O vacancy with added H and F near the interface of amorphous Al2O3 on bixbyite In2O3(001), in bixbyite In2O3, 0.0 Å from interface 1
functional: hybrid DFT (HSE06)
remark: one site in one model; shallow levels aren't counted
lowest-energy charge state throughout the gap of In2O3 (bixbyite): 2 e